{"formula": "La3Rh9B2Ge", "sg": "P-3m1", "case": "neutral V_La center (site 2 of 2), 30-atom cell, from the pure elements", "xc": "DFT (r2SCAN)", "formation energy [eV]": 6.78}
{"formula": "Ti5NbAl2C4", "sg": "P3m1", "case": "neutral Nb vacancy, 48-atom cell, from the pure elements", "xc": "hybrid DFT (HSE06)", "remark": "doubtful: it includes the strain energy of another functional's geometry", "formation energy [eV]": 5.17}
{"formula": "Ba2AuO2Cl", "sg": "R-3m", "case": "neutral V_Ba center, 42-atom cell, from the pure elements", "xc": "DFT-PBEsol", "formation energy [eV]": 7.03}
{"formula": "Zr4CoNi", "sg": "I422", "case": "neutral V_Zr center, 24-atom cell, from the pure elements", "xc": "hybrid DFT (HSE06)", "remark": "doubtful: it includes the strain energy of another functional's geometry", "formation energy [eV]": 2.46}
{"formula": "Ni9Al2Ge", "sg": "P4/mmm", "case": "neutral V_Ge center, 48-atom cell, from the pure elements", "xc": "DFT (r2SCAN)", "formation energy [eV]": 2.82}
{"formula": "Mg2CdZnO4", "sg": "P4/mmm", "case": "neutral V_Mg center (site 2 of 2), 32-atom cell, from the pure elements", "xc": "DFT (r2SCAN)", "formation energy [eV]": 7.46}
{"formula": "Ga7AlTeSe7", "sg": "P3m1", "case": "neutral V_Ga center (site 4 of 7), 48-atom cell, from the pure elements", "xc": "rVV10", "formation energy [eV]": 2.55}
{"formula": "Ba4As2ClI", "sg": "P2/m", "case": "neutral Cl-on-As antisite (site 1 of 2), 32-atom cell, from the pure elements", "xc": "r2SCAN+rVV10", "formation energy [eV]": -0.92}
{"formula": "Au5AgSb", "sg": "P4/mmm", "case": "neutral V_Sb center, 28-atom cell, from the pure elements", "xc": "DFT (LDA)", "remark": "doubtful: it includes the strain energy of another functional's geometry", "formation energy [eV]": 1.89}
{"formula": "Sr2AgGa", "sg": "P4/mmm", "case": "neutral V_Ga center, 32-atom cell, from the pure elements", "xc": "DFT-PBEsol", "formation energy [eV]": 0.70}
{"formula": "Ag2P2O7", "sg": "C2/m", "case": "neutral V_O center (site 3 of 3), 33-atom cell, from the pure elements", "xc": "hybrid DFT (HSE06)", "remark": "doubtful: it includes the strain energy of another functional's geometry", "formation energy [eV]": 1.90}
{"formula": "In3AlP3As", "sg": "Pmm2", "case": "neutral V_As center, 32-atom cell, from the pure elements", "xc": "rev-vdW-DF2", "remark": "doubtful: it includes the strain energy of another functional's geometry", "formation energy [eV]": 1.99}
{"formula": "SrSc2In3", "sg": "P4/mmm", "case": "neutral V_Sc center, 24-atom cell, from the pure elements", "xc": "DFT-PBEsol", "formation energy [eV]": 1.16}
{"formula": "In2GaAlAs4", "sg": "R3m", "case": "neutral Ga_Al center, 32-atom cell, from the pure elements", "xc": "DFT (r2SCAN)", "formation energy [eV]": 0.37}
{"formula": "ScTaAl4", "sg": "F-43m", "case": "neutral V_Ta center, 24-atom cell, from the pure elements", "xc": "r2SCAN+rVV10", "remark": "doubtful: it includes the strain energy of another functional's geometry", "formation energy [eV]": 1.81}
{"formula": "Zn3SSe2", "sg": "P3m1", "case": "neutral V_Zn center (site 4 of 6), 36-atom cell, from the pure elements", "xc": "BLYP", "remark": "doubtful: it includes the strain energy of another functional's geometry", "formation energy [eV]": 3.77}
{"formula": "Ir7Cu", "sg": "Fm-3m", "case": "neutral Ir-on-Cu antisite, 32-atom cell, Ir-rich", "xc": "DFT-PBEsol", "formation energy [eV]": -0.34}
{"formula": "La2PdNi3Ga4", "sg": "P-4m2", "case": "neutral V_Ga center (site 2 of 3), 30-atom cell, from the pure elements", "xc": "hybrid DFT (HSE06)", "remark": "doubtful: it includes the strain energy of another functional's geometry", "formation energy [eV]": 2.25}
{"formula": "GaAlSSe2", "sg": "Cc", "case": "neutral V_Al center, 30-atom cell, from the pure elements", "xc": "DFT-PBEsol", "formation energy [eV]": 4.24}
{"formula": "Fe4CoGe2", "sg": "R-3m", "case": "neutral Ge_Fe center (next to 1 Co, 9 Fe and 4 Ge), 28-atom cell, from the pure elements", "xc": "DFT-PBEsol", "formation energy [eV]": 0.83}
{"formula": "Sc5InAl2", "sg": "I4/mcm", "case": "neutral In_Sc center (12-fold site), 32-atom cell, from the pure elements", "xc": "WC", "remark": "doubtful: it includes the strain energy of another functional's geometry", "formation energy [eV]": 0.30}
{"formula": "Cu9ZnGa2", "sg": "P4/mmm", "case": "neutral V_Cu center (site 2 of 4), 48-atom cell, from the pure elements", "xc": "r2SCAN+D3(BJ)-ATM+SOC", "remark": "doubtful: it includes the strain energy of another functional's geometry", "formation energy [eV]": 0.91}
{"formula": "ZnP2O4H4", "sg": "Pmma", "case": "neutral V_Zn center, 44-atom cell, from the pure elements", "xc": "PET-OMat-S+D3(BJ) (machine-learned potential)", "formation energy [eV]": 4.70}
{"formula": "CaCu6Sb4", "sg": "P3", "case": "neutral Ca_Sb center (9-fold site), 33-atom cell, from the pure elements", "xc": "r2SCAN+SOC", "remark": "doubtful: it includes the strain energy of another functional's geometry", "formation energy [eV]": -1.51}
{"formula": "VMo2CrN4", "sg": "P3m1", "case": "neutral Vac_V center, 32-atom cell, from the pure elements", "xc": "DFT (r2SCAN)", "remark": "doubtful", "formation energy [eV]": 2.69}
{"formula": "LaPd2Al4Si", "sg": "P4/nmm", "case": "neutral V_Pd center (8-fold site), 32-atom cell, from the pure elements", "xc": "LAK", "remark": "doubtful: it includes the strain energy of another functional's geometry", "formation energy [eV]": 2.85}
{"formula": "Sc6Ga2O", "sg": "Fm-3m", "case": "neutral Ga-on-Sc antisite, 36-atom cell, from the pure elements", "xc": "mBEEF", "remark": "doubtful: it includes the strain energy of another functional's geometry", "formation energy [eV]": 0.16}
{"formula": "Sc4AgCu2Zn", "sg": "R-3m", "case": "neutral V_Zn center, 32-atom cell, from the pure elements", "xc": "MACE-MPA-0 (machine-learned potential)", "formation energy [eV]": 1.45}
{"formula": "LiTiP2O7", "sg": "P21", "case": "neutral O vacancy (site 6 of 7), 44-atom cell, from the pure elements", "xc": "MACE-MPA-0 (machine-learned potential)", "formation energy [eV]": 4.01}
{"formula": "SnClBr", "sg": "Pnma", "case": "neutral Cl_i center, 24-atom cell, from the pure elements", "xc": "optB86b-vdW", "remark": "doubtful: it includes the strain energy of another functional's geometry", "formation energy [eV]": 0.54}
{"formula": "Sc2Hf2N3", "sg": "P-1", "case": "neutral V_Hf center, 28-atom cell, from the pure elements", "xc": "hybrid DFT (HSE06)", "remark": "doubtful: it includes the strain energy of another functional's geometry", "formation energy [eV]": 3.43}
{"formula": "VZn2Ga", "sg": "P4/mmm", "case": "neutral Vac_Ga center, 32-atom cell, from the pure elements", "xc": "DFT (LDA)", "remark": "doubtful: it includes the strain energy of another functional's geometry", "formation energy [eV]": 2.12}